Task: estimate the RPBE//rev-vdW-DF2 result for the surface reaction SiCl2CH3_ads → CH3_ads + SiCl2_ads over Ru(0001).
Answer: activation barrier relative to the adsorbed reactant 0.76 eV

Q: What does r2SCAN+rVV10//rev-vdW-DF2 give for the surface reaction Si(CH3)3_ads → Si(CH3)2_ads + CH3_ads over Ir(111) (remark: the same calculation in rev-vdW-DF2 missed its lab check)?
A: The activation barrier relative to the adsorbed reactant is 0.20 eV.

Task: estimate the r2SCAN+rVV10//rev-vdW-DF2 result for the reaction SiICH3* → CH3* + SiI* on Si-terminated Mo3Si(110) (remark: the same calculation in rev-vdW-DF2 missed its lab check).
Answer: activation barrier relative to the adsorbed reactant 1.53 eV

Q: What does rev-vdW-DF2 give for CNC(CH3)(O)NC* → CNC(CH3)NC* + O* on Ni(111) (remark: this method missed its lab check)?
A: The activation barrier relative to the adsorbed reactant is 0.15 eV.

Q: What does r2SCAN+rVV10//rev-vdW-DF2 give for NHN* → N2* + H* on Mo(111) (remark: the same calculation in rev-vdW-DF2 missed its lab check)?
A: The activation barrier relative to the adsorbed reactant is 0.83 eV.

Task: estimate the r2SCAN+rVV10//rev-vdW-DF2 result for the elementary step CCHCHCHCCHCHC* → CCHCHCHC* + CHCHC* on Rh(111) at an N precoverage of 4.0 nm⁻² (cell cross-section 1.01 nm^2) (remark: the same calculation in rev-vdW-DF2 missed its lab check on clean surfaces' barriers; the layer rearranges into a higher form than its reference, and a lower one may exist; the slab's lower magnetic state isn't used).
Answer: activation barrier relative to the adsorbed reactant 1.39 eV, reverse reaction barrier with respect to separately adsorbed products 1.13 eV and transition-state destabilisation relative to the clean surface, both energies referenced to the gas (positive = less stable) 1.11 eV

Task: estimate the rev-vdW-DF2 result for the surface reaction CH3N(CH3)CHC(CH2)O* → CH3N(CH2)CHC(CH2)O* + H* on the Ni-terminated δ-Ni2Si(100) surface (axes b < a < c) (remark: this method missed its lab check).
Answer: activation barrier relative to the adsorbed reactant 1.01 eV

Q: What does rev-vdW-DF2 give for CH2N* → HCN* + H* on Si-terminated HfSi(210) (b < c < a) (remark: this method missed its lab check)?
A: The activation barrier relative to the adsorbed reactant is 1.17 eV.

Task: estimate the RPBE//rev-vdW-DF2 result for the reaction Ru(acac)(CO)2* → Ru(CO)2* + acac* on Al-terminated RuAl(100) (acac: acetylacetonate) (remark: an earlier saddle may be higher).
Answer: activation barrier relative to the adsorbed reactant 0.02 eV

Q: What does RPBE//rev-vdW-DF2 give for the reaction cyclo[C(CH3)(Si)CHCHCHCH]* → (MeCp)* + Si* on Si-terminated PtSi(011) (axes b < a < c)?
A: The activation barrier relative to the adsorbed reactant is 0.68 eV.

Q: What does optB88-vdW//rev-vdW-DF2 give for Cl abstraction from SiCl2N(C(CH3)(NCH3))(CH3)* by the Si-terminated CoSi2(111) surface to give SiClN(C(CH3)(NCH3))(CH3)* and Cl* (remark: the same calculation in rev-vdW-DF2 missed its lab check)?
A: The activation barrier relative to the adsorbed reactant is 0.63 eV.

Q: What does optB88-vdW//rev-vdW-DF2 give for the reaction Zr(CH3NCH2)(N(CH3)2)3* → Zr(N(CH3)2)3* + CH3NCH2* on Si-terminated ZrSi2(021) (axes c < a < b) (remark: the same calculation in rev-vdW-DF2 missed its lab check)?
A: The activation barrier relative to the adsorbed reactant is 1.23 eV.

Q: What does RPBE//rev-vdW-DF2 give for the elementary step H2O* → OH* + H* on β-Mo2N(001) (Mo/N termination)?
A: The activation barrier relative to the adsorbed reactant is 0.66 eV and the energy of the activated complex relative to the reactant in the gas phase is 0.31 eV.

Q: What does optB88-vdW//rev-vdW-DF2 give for the reaction H2* → 2 H* on Al/Ni-terminated NiAl(110) precovered with 7.5 Al(CH3) per nm² (0.94 nm² cell) (remark: the same calculation in rev-vdW-DF2 missed its lab check on clean surfaces' barriers; the layer rearranges into a higher form than its reference, and a lower one may exist; a lower path, on which other bonds change too, may exist; DFT didn't follow the whole path)?
A: The activation barrier relative to the adsorbed reactant is 1.53 eV, the reverse reaction barrier with respect to separately adsorbed products is 1.51 eV, the energy of the activated complex relative to the reactant in the gas phase is 1.45 eV and the transition-state destabilisation relative to the clean surface, both energies referenced to the gas (positive = less stable) is 1.17 eV.

Q: What does rev-vdW-DF2 give for CH3Br(a) → CH3(a) + Br(a) on the Si-terminated (111) face of TiSi2, Strukturbericht C54 (remark: this method missed its lab check)?
A: The activation barrier relative to the adsorbed reactant is 0.74 eV and the energy of the activated complex relative to the reactant in the gas phase is 0.34 eV.

Q: What does RPBE//rev-vdW-DF2 give for Cl transfer from adsorbed MoOCl3 to the Mo/Si-terminated tetragonal MoSi2(110) surface to give MoOCl2* and Cl*?
A: The activation barrier relative to the adsorbed reactant is 0.29 eV and the energy of the activated complex relative to the reactant in the gas phase is -2.44 eV.

Q: What does r2SCAN+rVV10//rev-vdW-DF2 give for scission of SiCl3CH3* into SiCl2CH3* and Cl* on the (011) face of IrSi terminated by Si (axes b < a < c) (remark: the same calculation in rev-vdW-DF2 missed its lab check; further bonds break past the saddle)?
A: The activation barrier relative to the adsorbed reactant is 0.71 eV and the energy of the activated complex relative to the reactant in the gas phase is 0.14 eV.

Task: estimate the optB88-vdW//rev-vdW-DF2 result for the reaction Rh(C2H4)* → Rh* + C2H4* on Si-terminated MnP-type RhSi(011) (axes b < a < c) (remark: the same calculation in rev-vdW-DF2 missed its lab check).
Answer: activation barrier relative to the adsorbed reactant 1.25 eV

Q: What does r2SCAN+rVV10//rev-vdW-DF2 give for dissociation of adsorbed AlCl4 into adsorbed AlCl3 and an adsorbed Cl atom on Al-terminated γ-TiAl(110) (remark: the same calculation in rev-vdW-DF2 missed its lab check; the slab's lower magnetic state isn't used)?
A: The activation barrier relative to the adsorbed reactant is 0.03 eV.

Task: estimate the r2SCAN+rVV10//rev-vdW-DF2 result for CH3N(CH2)NH2* → CH3N(CH)NH2* + H* on Co(0001) (remark: the same calculation in rev-vdW-DF2 missed its lab check).
Answer: activation barrier relative to the adsorbed reactant 0.59 eV

Q: What does rev-vdW-DF2 give for the loss of one N(CH3)2 ligand from Al(N(CH3)2)3Br* to form Al(N(CH3)2)2Br* + N(CH3)2* on the Al-terminated Al3Ta(110) facet (remark: this method missed its lab check; the barrier may be too low, as DFT didn't follow the whole path)?
A: The activation barrier relative to the adsorbed reactant is 0.28 eV.

Task: estimate the optB88-vdW//rev-vdW-DF2 result for the reaction NH2NH* → NHNH* + H* on N/Ti-terminated TiN(100) (remark: the same calculation in rev-vdW-DF2 missed its lab check).
Answer: activation barrier relative to the adsorbed reactant 1.13 eV

Task: estimate the rev-vdW-DF2 result for the reaction SiIN(C(CH3)(NCH3))(CH3)* → Me-amd* + SiI* on Ni/Si-terminated NiSi(111) (Me-amd: N,N'-dimethylacetamidinate) (remark: this method missed its lab check; the surface itself rearranges; a lower path, on which other bonds change too, may exist).
Answer: activation barrier relative to the adsorbed reactant 0.49 eV

Q: What does rev-vdW-DF2 give for the reaction Al(CH3)(Cp)* → Al(Cp)* + CH3* on Al-terminated θ-CuAl2(001) (remark: this method missed its lab check; a bond is so stretched that an adsorbate may be little more than its pieces; the barrier may be far too high, as the path may not begin at the reactant's lowest pose; the path may not begin at the reactant's pose)?
A: The activation barrier relative to the adsorbed reactant is 0.48 eV.